Calculated properties

PBEsol+SOC run on Ba2CoCuN2 (barium cobalt copper nitride) (Pmmm) finished: electronic DOS in a window of about ±0.4 eV centered on the Fermi energy = 0.577 states/eV per atom, maximum local spin moment = 0.757 Bohr magnetons, maximum magnitude of the site-projected orbital moment = 0.054 Bohr magnetons
AM05 run on AgAlSe2 (silver aluminum selenide) (Amm2) finished: electronic DOS in a window of about ±0.4 eV centered on the Fermi energy = 0.190 states/eV per atom
DFT-LDA run on As1 Cu3 S3 Se1 (Cm) finished: electronic DOS in a window of about ±0.4 eV centered on the Fermi energy = 0.274 states/eV per atom
DFT-LDA run on Mo1 Nb1 Se1 Te3 (P-6m2) finished: electronic DOS in a window of about ±0.4 eV centered on the Fermi energy = 0.541 states/eV per atom
GGA-PBEsol run on LaCuS3 (lanthanum copper sulfide) (R-3c) finished: electronic DOS in a window of about ±0.4 eV centered on the Fermi energy = 0.400 states/eV per atom
GGA-PBEsol run on Zr2Nb3CrN6 (zirconium niobium chromium nitride) (P3m1) finished: electronic DOS in a window of about ±0.4 eV centered on the Fermi energy = 0.413 states/eV per atom, near-E_F spin polarization = -4.63 %, maximum local spin moment = 1.895 Bohr magnetons
optB88-vdW run on CuCr2S4 (copper chromium sulfide) (I4_1/amd), +2% biaxial strain in the (001) plane, other dimensions held finished: electronic DOS in a window of about ±0.4 eV centered on the Fermi energy = 0.429 states/eV per atom, near-E_F spin polarization = 78.71 %, maximum local spin moment = 2.791 Bohr magnetons
GGA-PBEsol run on Li4MnNiGe2S8 (Amm2) finished: electronic DOS in a window of about ±0.4 eV centered on the Fermi energy = 0.366 states/eV per atom, near-E_F spin polarization = -13.85 %, maximum local spin moment = 4.121 Bohr magnetons
GGA-PBEsol run on Ni5O8 (nickel oxide) (F-43m) finished: electronic DOS in a window of about ±0.4 eV centered on the Fermi energy = 0.437 states/eV per atom, maximum local spin moment = 0.988 Bohr magnetons
r²SCAN run on intermetallic TiIr2 (I4_1/amd), on the lattice of TiCo2 (remark: doubtful: a control may not isolate what it is meant to, or may not be quite as described) finished: electronic DOS in a window of about ±0.4 eV centered on the Fermi energy = 0.462 states/eV per atom
PBEsol+D3(BJ) run on Au2GaTe3 (gold gallium telluride) (Cc) finished: electronic DOS in a window of about ±0.4 eV centered on the Fermi energy = 0.374 states/eV per atom
GFN1-xTB (tight binding) run on Nb1 S7 Se1 W3 (P3m1), -0.75% biaxial strain in the (0001) plane finished: electronic DOS in a window of about ±0.4 eV centered on the Fermi energy = 0.324 states/eV per atom
r²SCAN run on T1-Mo5Si3, +1.5% uniaxial strain along [110], other dimensions held finished: electronic DOS in a window of about ±0.4 eV centered on the Fermi energy = 0.618 states/eV per atom, strain energy E_s = 4.327 meV per atom, longitudinal stress in uniaxial tension (+) or compression (−) = 6.630 GPa
GGA-PBEsol run on Fe6Cu3PdIr2 (P4/mmm) finished: electronic DOS in a window of about ±0.4 eV centered on the Fermi energy = 0.977 states/eV per atom, near-E_F spin polarization = -21.99 %, maximum local spin moment = 2.748 Bohr magnetons
vdW-DF run on Ag1 Al1 Mo8 Nb4 Ti2 (C2/m) finished: electronic DOS in a window of about ±0.4 eV centered on the Fermi energy = 0.998 states/eV per atom
r²SCAN run on FeRh2S4 (P-1) finished: electronic DOS in a window of about ±0.4 eV centered on the Fermi energy = 0.260 states/eV per atom, maximum local spin moment = 3.301 Bohr magnetons
r²SCAN run on intermetallic MgNiZn10 (Imm2) finished: electronic DOS in a window of about ±0.4 eV centered on the Fermi energy = 0.202 states/eV per atom
rev-vdW-DF2 run on W2MoTiTe8 (tungsten molybdenum titanium telluride) (P3m1) finished: electronic DOS in a window of about ±0.4 eV centered on the Fermi energy = 0.329 states/eV per atom
HSE run on MoZrSeTe3 (P3m1) finished: electronic DOS in a window of about ±0.4 eV centered on the Fermi energy = 0.184 states/eV per atom
mBEEF run on MoFeB2 (molybdenum iron boride) (Pnma) finished: electronic DOS in a window of about ±0.4 eV centered on the Fermi energy = 0.490 states/eV per atom
GGA-PBEsol run on S1 Te6 Zn7 (R-3m) finished: electronic DOS in a window of about ±0.4 eV centered on the Fermi energy = 0.406 states/eV per atom
DFT-LDA run on TaNb3Co4P4 (tantalum niobium cobalt phosphide) (Pm), at 9 GPa finished: electronic DOS in a window of about ±0.4 eV centered on the Fermi energy = 0.684 states/eV per atom
GGA-PBEsol run on In8Ge3 (indium germanide) (C2/m), +2.4% biaxial strain in the (001) plane (remark: doubtful) finished: electronic DOS in a window of about ±0.4 eV centered on the Fermi energy = 0.457 states/eV per atom, strain energy E_s = 6.107 meV per atom
GGA-PBEsol run on CoNi7B4 (cobalt nickel boride) (Amm2), +1% uniaxial strain along [001] finished: electronic DOS in a window of about ±0.4 eV centered on the Fermi energy = 0.725 states/eV per atom, near-E_F spin polarization = -6.38 %, maximum local spin moment = 0.444 Bohr magnetons, strain energy E_s = 0.979 meV per atom, longitudinal stress in uniaxial tension (+) or compression (−) = 3.599 GPa